Simulation summary

When an O atom (bonded to 1 Ga and 3 Zn; 2.99 Å from the defect) at an O vacancy holding one H (charge -1; as H on metal; the missing O was bonded to 2 In and 1 Zn; nearest metals In at 1.8 Å, In at 1.8 Å, Zn at 2.0 Å, Ga at 3.0 Å and Ga at 3.4 Å) in a-InGaZnO4 (cooling rate 3 K/ps) is calculated with r2SCAN (remark: such values missed their lab check; a learned potential made the glass; metals trap two of the electrons, and in HSE06 such forms are almost never as stable as charge +1), the ¹⁷O quadrupolar coupling constant C_Q is 3.15 MHz and the asymmetry parameter of the nuclear quadrupole interaction is 0.40.
When the ligand-exchange pathway from SiH(CH3)3 + Si2H6 to SiH2(CH3)2 + CH3SiH2SiH3 in the gas phase is calculated with ωB97M-V//ωB97X-D3(BJ), the quantum tunnelling correction factor at 100 °C from the Eckart model for the highest transition state is 1.1, the quantum tunnelling correction factor at 200 °C from the Eckart model for the highest transition state is 1.1, the quantum tunnelling correction factor at 300 °C from the Eckart model for the highest transition state is 1.1 and the quantum tunnelling correction factor at 400 °C from the Eckart model for the highest transition state is 1.
We ran transition-state theory on ωB97M-V//r2SCAN+rVV10 (no better than guessing on published processes) on the initial uptake of tricarbonyl(trimethylenemethane)ruthenium after the inhibitor acetic acid (100 Pa; a full layer wherever it stays) on a-Si3N4 [4.3 NH2 + 4.3 NH per nm²] in comparison with a-SiO2 [4.1 OH per nm²] (precursor at 10 Pa) (remark: r2SCAN+rVV10 missed its lab check on sticking probabilities; first steps on ideal surfaces, not a film's selectivity; one patch of a glass that a learned potential made; the reference surface relaxed to a lower form; the slab has a lower form; this approach missed its lab check on selectivity; uptake on Si3N4 is rough; uptake on SiO2 may be too high) and found that its log10(R_Si3N4/R_SiO2) for uptake at 150 °C is -0.2 and its log10(R_Si3N4/R_SiO2) for uptake at 250 °C is 0.1.
We ran HSE06 on r2SCAN geometries on an O atom (bonded to 2 In and 2 Zn; 2.68 Å from the defect) at an O vacancy (charge +2; the missing O was bonded to 2 In, 1 Ga and 1 Zn; nearest metals In at 2.0 Å, Zn at 2.3 Å, Ga at 2.3 Å, In at 2.7 Å and In at 3.4 Å) in amorphous In-Ga-Zn-O (In:Ga:Zn = 4:2:3) (remark: such values missed their lab check; a learned potential made the glass; the structure isn't a minimum in HSE06) and found that its ¹⁷O quadrupolar coupling constant C_Q is 3.21 MHz.
We ran r2SCAN ΔSCF on r2SCAN+rVV10 geometries on a surface O atom (bonded to 4 Hf; 3.2 Å below the surface's top heavy atom; one of 2 alike) of a-HfO2 with OH coverage of 6.7 nm⁻² (remark: its lab check passed, but had no case like this; one small patch, and a learned potential made the glass) and found that its oxygen 1s ionisation energy referred to the vacuum level and calibrated against one measured line is 534.44 eV, its XPS chemical shift of O 1s from the substrate component is 0.10 eV, its initial-state part of BE(O 1s) − BE(substrate O 1s) is 0.04 eV and its final-state contribution to the O 1s core-level shift relative to the substrate peak is 0.06 eV.
When intact adsorbed butanal on a-Al2O3 with OH coverage of 7.2 nm⁻² (coverage 0.90 per nm²) is calculated with r2SCAN on r2SCAN+rVV10 geometries (remark: one small patch, and a learned potential made the glass; the surface is metastable, as it has a lower form), the change in vacuum level on adsorption (after minus before) is -0.87 eV.
When an O atom (neighbours Ga at 1.86 Å (which has 4 O), In at 2.09 Å (6 O), In at 2.15 Å (6 O); 3.41 Å from the defect) at an O vacancy (charge +2; the missing O was bonded to 3 In and 1 Ga; nearest metals In at 2.4 Å, In at 2.4 Å, In at 2.7 Å, Ga at 3.0 Å and Ga at 3.5 Å) in amorphous In-Ga oxide (In:Ga = 3:1) (1 eV broadening, energy scale calibrated to ZnO's measured peak) is calculated with r2SCAN with half a core hole (remark: such values missed their lab check; a learned potential made the glass; includes a lasting rearrangement of the glass), the oxygen K-edge photoabsorption onset (defined by σ reaching 0.25 Mb) is 531.74 eV, the O K-edge XAS intensity-weighted average energy (IWAE, 528–548 eV) is 538.59 eV, the O K-edge XANES peak energy (peak 1 of 2) is 534.1 eV and the O K-edge photoabsorption peak location (no. 2 of 2) is 538.3 eV.
We ran PBE0-D3(BJ) on gaseous [AlCl2(NH2)]2 and found that its Al-Cl bond distance, center to ligand is 2.100 angstrom, its Al-N bond distance, center to ligand is 1.929 angstrom, its intrinsic atomic orbital (IAO) charge of the central Al atom is 1.08 e, its q_Bader(Al), central atom is 2.45 e and its M–M distance, where M is the central atom is 2.764 angstrom.
When the gas-phase dissociative electron attachment e⁻ + Al(vinyl)Cl → AlCl⁻ + C2H3 is calculated with B2GP-PLYP-D3(BJ)//ωB97X-D3(BJ) (remark: not checked against measurements), the thermochemical reaction threshold ΔE(0 K) is 1.75 eV.
When RbAu4In6 in P-6m2 (r2SCAN structure) is calculated with r2SCAN+SOC + Boltzmann transport with a constant relaxation time (remark: the same calculation in r2SCAN missed its lab check on Hall coefficients for a constant mean free path), the ordinary R_H at 295 K (H ∥ a, low-field limit, negative if electron-like) is 1.90 ×10⁻¹⁰ m³/C, the ordinary weak-field Hall coefficient at 295 K with the field along the c axis (negative for electron-like carriers) is 6.21 ×10⁻¹⁰ m³/C and the 295 K ordinary Hall coeff. (low field, avg. over directions, − for electrons, + for holes) is 3.34 ×10⁻¹⁰ m³/C.
We ran ωB97M-V/SMD//B3LYP-D4 on H3PO4 attack on a GeH2(OH)-SGeH3 cluster representing GeS2 with Ge–S bond rupture in aqueous medium (3 further explicit waters, etchant at 1 mol/L, direct path with no adduct) (remark: this method missed its lab check) and found that its electronic energy change on forming the reactant complex from the isolated reactants is -45.4 kJ mol⁻¹, its electronic energy of the transition state relative to the separated reactants (Ge-O forms, Ge-S breaks and 2 H transfers) is 31.6 kJ/mol and its relative electronic energy of the product complex (separated reactants set to zero) is -25.1 kJ mol⁻¹.
When the oxygen monovacancy (V_O) in MgO (neutral) is calculated with PBEsol (remark: a lower structure may have been missed; this charge state may not be the stable one), the distance of the 6 nearest-neighbour Mg atoms from the vacant lattice site is 2.12 angstrom.
We ran r2SCAN+rVV10 on the removal of one surface atom as SiCl4(g) on Si(100)-p(2×2) + 8.5 Cl/nm², adsorbed on the bare buckled-dimer surface (1.18 nm² cell) (remark: not checked against measurements; a rebuilt layer, which a real surface needn't reach; an upper bound) and found that its lowest-energy removal cost among the sites examined, any ligands taken off the surface is 2.15 eV.
We ran ωB97M-V//r2SCAN+rVV10 on the reaction O-HfCl3* + tBuOH → O-HfCl2(OtBu)* + HCl (co-reactant's ligand exchange; following O-H* + HfCl4 → O-HfCl3* + HCl; the grafted Hf is bonded to one O and one OH of the surface) on SiO2(101) surface (α-cristobalite) bearing 4.9 OH/nm² as single silanols (1.63 nm² cell) (remark: r2SCAN+rVV10 missed its lab check on barriers) and found that its E_a (relative to the adsorbed state) is 0.99 eV, its apparent barrier referenced to separated reactants is -0.24 eV, its backward barrier from the adsorbed products is 0.05 eV and its overall activation energy, largest rise from any state to a later one, with desorption included is 1.26 eV.
When the gas-phase dissociative ionization e⁻ + AlCl2(NCO) → AlCl2 + NCO⁺ + 2 e⁻ is calculated with CCSD(T)//ωB97X-D3(BJ) (remark: not checked against measurements), the thermochemical reaction threshold ΔE(0 K) is 16.90 eV.
We ran scalar-relativistic r2SCAN on a two-atom system of uncharged Ga and Cs in free space (lowest electronic state found, head-on collision, by centre-of-mass energy) (remark: not checked against measurements) and found that its apsis of the collision at 1000 eV is 0.658 angstrom and its apsis of the collision at 3000 eV is 0.4664 angstrom.
We ran LDA on r2SCAN+rVV10 geometries on an isolated slab with 8 metal-atom layers built from bulk P42/nmc ZrO2 in the (100) orientation (indexed on a 3.6 × 3.6 × 5.2 Å cell, with 3 × (O added as a peroxide) on each face per 37 Å² cell) (remark: not checked against measurements; it may have no barrier to the lower form; rough, as the bare film leaves this phase; only metastable) and found that its chemisorption energy per O from O2 as a peroxo species on the bare film (negative when favoured) is 0.246 eV.
When a Mo atom (bonded to 2 O and 2 Cl, and to Ge of the surface) of intact adsorbed MoO2Cl2 on bare Ge(100), with buckled dimers (p(2×2)) (coverage 0.78 per nm²) is calculated with PBEsol ΔSCF on r2SCAN+rVV10 geometries (remark: not checked against measurements; less sure, as electrons probably drifted into a level that the hole pulls down; less sure for a transition metal in a compound), the ΔBE(Mo 3d5/2) vs. Mo bonded to 2 O and 2 Cl in MoO2Cl2(g) is -4.12 eV.
We ran r2SCAN+rVV10 on 2H-WSe2 (P63/mmc) substitutionally doped with nitrogen to 6.7×10²⁰ cm⁻³ (2.08% of the selenium sites) (bulk layered crystal, periodic array of neutral dopants, at the undoped r2SCAN+rVV10 lattice) (remark: not checked against measurements) and found that its mean linear strain ε_lin if the fixed-cell constraint were released is -0.192 %, its Δc/c upon cell relaxation is -0.193 %, its linear strain transverse to c on releasing the cell constraint is -0.191 %, its linear lattice strain per unit dopant concentration is -2.85 Å3 and its calculated E_g(strained) − E_g(unstrained) for the dopant-induced lattice strain alone is -0.007 eV.
We ran ωB97M-V without VV10//ωB97X-D3(BJ) on gaseous ReS3 (name: rhenium trisulfide) and found that its permanent dipole moment (PDM) is 0.70 D.
We ran rev-vdW-DF2 on CH3CHCH adsorbed on N/Ti-terminated TiN(100) and found that its nearest-neighbour C_ads–Ti_surf distance is 2.16 angstrom, its maximum C–H bond distance in the adsorbate is 1.11 angstrom and its r_max(C–C), adsorbate-internal bonds is 1.51 angstrom.
We ran optB88-vdW//rev-vdW-DF2 on the reaction Ru(CH2CHCH2)2(cod)(g) + 14 O2(g) → Ru(s) + 14 CO2(g) + 11 H2(g) (cod: 1,5-cyclooctadiene) (remark: this method missed its lab check, putting depositions too far uphill) and found that its reaction energy without zero-point or thermal corrections is -55.07 eV, its reaction Gibbs energy at 200 °C with all gaseous species at partial pressures of 1 bar is -62.53 eV, its reaction Gibbs energy at 300 °C with all gaseous species at partial pressures of 1 bar is -63.74 eV and its reaction Gibbs energy at 400 °C with all gaseous species at partial pressures of 1 bar is -64.99 eV.
When a Si dangling bond (backed by three Si, a centre of the Pb family) near the interface of Si2N2O on (001) silicon (0.9 Å into the Si from interface 1) is calculated with HSE06 (remark: one site in one model; this method failed its lab check), the E_t − E_v (+1/0), Si is 0.13 eV, the (+1/0) charge transition level below the CBM of Si is 1.00 eV, the (+1/0) charge transition level above the VBM of amorphous Si2N2O is 1.63 eV, the depth of the (+1/0) defect level below the conduction band edge of amorphous Si2N2O is 3.38 eV, the E_t − E_v (0/-1), Si is 1.10 eV and the (0/-1) charge transition level below the CBM of Si is 0.02 eV.
When polar orthorhombic (space group No. 29) Hf0.5Zr0.5O2 with Al on 6.25% of cation sites, compensating V_O on 1.56% and uncompensated V_O on 1.56% of O sites (stress-free, one quasi-random Hf15Zr15Al2O62 cell, single domain, axis 1 the long one and 3 along the polarization as counted from fluorite) is calculated with PBEsol (remark: not checked against measurements), the piezoelectric constant e33 is -1.44 C m⁻², the piezoelectric constant e31 is -1.66 C m⁻², the piezoelectric constant e32 is -1.40 C m⁻², the piezoelectric constant e15 is -0.43 C m⁻² and the piezoelectric constant e24 is 0.87 C m⁻².